Computed values

GePtF6 in R-3m, No. 166 | SevenNet-0 (machine-learned potential) | lowest optical phonon at the zone centre (negative if imaginary): -142.3 cm⁻¹
zirconium oxide in P42/nmc, No. 137, -3% biaxial strain parallel to (001) | GGA-PBE | lowest optical phonon at the zone centre (negative if imaginary): 123.2 cm⁻¹ | mean electronic relative permittivity: 5.453 | long-wavelength refractive index (mean over directions): 2.335 | birefringence (extraordinary less ordinary index): -0.088 [experiment: ZrO2 (tetragonal, P42/nmc): refractive index 2.05 (film, visible region, approximate); unstrained ZrO2 (baddeleyite, P21/c): size of the birefringence 0.07 (greatest minus least index); unstrained ZrO2 (tetragonal, P42/nmc): electronic permittivity 4.9 (orientation average)]
In2AlN2As in P3m1, No. 156 | DFT-LDA | lowest optical phonon at the zone centre (negative if imaginary): 28.44 cm⁻¹
Sc2InN3 in I4/mmm, No. 139, [001] axis strained by -2.25%, remaining dimensions unchanged | GGA-PBE | lowest optical phonon at the zone centre (negative if imaginary): 132.1 cm⁻¹
Be2TiGeO6 in R3, No. 146 | MACE-MPA-0 (machine-learned potential) | lowest optical phonon at the zone centre (negative if imaginary): 116.4 cm⁻¹
HfCr3N4 in Pm-3m, No. 221 | MACE-MPA-0 (machine-learned potential) (remark: not the ground state) | lowest optical phonon at the zone centre (negative if imaginary): 102.9 cm⁻¹
CdPbS2 in P-4m2, No. 115, constrained to the CdHgS2 lattice | GGA-PBE | lowest optical phonon at the zone centre (negative if imaginary): -40.48 cm⁻¹
Cu3IBr2 in P-3m1 | MACE-MPA-0 (machine-learned potential) | lowest optical phonon at the zone centre (negative if imaginary): -50.34 cm⁻¹